Computed values

We ran HSE06 on trigonal Sn3Ge4C (P3m1, No. 156) (+1% uniaxial strain along [0001]) and found that its calculated bandgap energy is 0.00 eV. We ran HSE06 on orthorhombic Ag2CuAl (Pmmm, No. 47) and found that its calculated bandgap energy is 0.00 eV.